Compound; Symmetry; Functional; Result
Cs2CeSe2I2; I4/mmm, No. 139; r2SCAN+rVV10; CBM effective mass 45.00 m₀
intermetallic Hf3Au2Zn4; C2/m, No. 12; r²SCAN; "CIE L* 80; CIE 1976 a* coordinate -1; CIE b* 6; CIELAB chroma C* 6"